DFT results

| crystal | symmetry | case | functional | remark | result |
|---|---|---|---|---|---|
| NO2Ti6(11-20) slab | P-31m, No. 162 | 7.7 Å thick film | DFT (PBEsol) | - | DOS within ~0.2 eV of EF 1.330 states/eV per atom |
| AlP3 | R-3m, No. 166 | - | DFT (PBEsol) | - | DOS within ~0.2 eV of EF 0.089 states/eV per atom; Voigt–Reuss–Hill shear modulus 41.68 GPa; Hill-averaged Young's modulus 106.5 GPa; elastic tensor component C11 168.1 GPa; elastic tensor component C12 55.11 GPa; elastic tensor component C13 43.92 GPa |
| GeTiV | P4/nmm, No. 129 | - | r2SCAN+D3(BJ) | - | DOS within ~0.2 eV of EF 0.532 states/eV per atom |
| Au4NiY5(101) slab | P4/mmm, No. 123 | 6.9 Å thick film | AM05 | - | DOS within ~0.2 eV of EF 0.749 states/eV per atom |
| MoV5(100) slab | C2/m, No. 12 | 11.0 Å thick film | optB88-vdW | - | DOS within ~0.2 eV of EF 1.458 states/eV per atom |
| GaPdSc(001) slab | Pnma, No. 62 | 3.7 Å thick film | r2SCAN meta-GGA | - | DOS within ~0.2 eV of EF 1.133 states/eV per atom |
| BaO2Y2(101) slab | I4/mmm, No. 139 | 7.7 Å thick film | DFT-LDA | - | DOS within ~0.2 eV of EF 0.664 states/eV per atom |
| Ir3Ru(110) slab | P4/mmm, No. 123 | 5.7 Å thick film | HISS | doubtful | DOS within ~0.2 eV of EF 0.796 states/eV per atom |
| YAuSi | P-62m | (10-10) surface, 18.0 Å film | DFT-LDA | - | DOS within ~0.2 eV of EF 0.283 states/eV per atom |
| Al3Fe4(001) slab | I4/mmm, No. 139 | 9.8 Å thick film | DFT (PBEsol) | - | DOS within ~0.2 eV of EF 0.741 states/eV per atom; largest local magnetic moment (spin contribution) 2.047 Bohr magnetons |
| AgAuHf | P4/mmm, No. 123 | - | DFT (PBEsol) | - | DOS within ~0.2 eV of EF 0.489 states/eV per atom; elastic tensor component C11 164.9 GPa; elastic tensor component C12 168.9 GPa; elastic tensor component C13 119.9 GPa; elastic tensor component C33 272.6 GPa; elastic tensor component C44 66.44 GPa |
| AsNpS | P4/nmm, No. 129 | - | HISS | - | DOS within ~0.2 eV of EF 0.156 states/eV per atom; spin polarization around the Fermi energy 44.24 %; largest local magnetic moment (spin contribution) 3.572 Bohr magnetons |
| Au4In2Sb | R-3m | (11-20) surface, 9.0 Å film | HSE06 hybrid DFT | - | DOS within ~0.2 eV of EF 0.261 states/eV per atom |
| Ba9Ga4(101) slab | I4/m, No. 87 | 10.4 Å thick film | r2SCAN+SOC | - | DOS within ~0.2 eV of EF 0.902 states/eV per atom |
| AlNi2V(110) slab | P4/mmm, No. 123 | 9.3 Å thick film | SG4 | - | DOS within ~0.2 eV of EF 0.851 states/eV per atom |
| Cu2In5Sr(001) slab | C2/m, No. 12 | 8.1 Å thick film | DFT (PBEsol) | - | DOS within ~0.2 eV of EF 0.444 states/eV per atom |
| AsMgPt(110) slab | F-43m, No. 216 | 10.7 Å thick film | vdW-DF-cx | - | DOS within ~0.2 eV of EF 0.354 states/eV per atom |
| Al4Pt2Ru(11-20) slab | R-3m, No. 166 | 10.5 Å thick film | HSE06 hybrid DFT | - | DOS within ~0.2 eV of EF 0.321 states/eV per atom |
| CuGeU | P-6m2, No. 187 | - | DFT-LDA | - | DOS within ~0.2 eV of EF 2.864 states/eV per atom; average band velocity magnitude at EF 0.822 10⁵ m/s; spin polarization around the Fermi energy 66.71 %; largest local magnetic moment (spin contribution) 1.807 Bohr magnetons |
| Ta4Ti4W3(110) slab | C2/m, No. 12 | 8.9 Å thick film | optPBE-vdW | - | DOS within ~0.2 eV of EF 1.290 states/eV per atom |
| AlMg2Pt3(010) slab | Cmmm, No. 65 | 12.3 Å thick film | DFT-LDA | - | DOS within ~0.2 eV of EF 0.357 states/eV per atom |
| HfZrNbS6 | P312 | sheet, 1 layer | r2SCAN meta-GGA | - | DOS within ~0.2 eV of EF 0.509 states/eV per atom |
| tetragonal CeC2 | I4/mmm | (110) surface, 13.1 Å film | DFT (PBEsol) | doubtful: the average over energy may be far from the value at the Fermi level itself, and can even change the other way | DOS within ~0.2 eV of EF 1.694 states/eV per atom |
| Mg2Pd3Zn | P4/mmm | (110) surface, 8.4 Å film | HSE06 hybrid DFT | doubtful | DOS within ~0.2 eV of EF 0.274 states/eV per atom |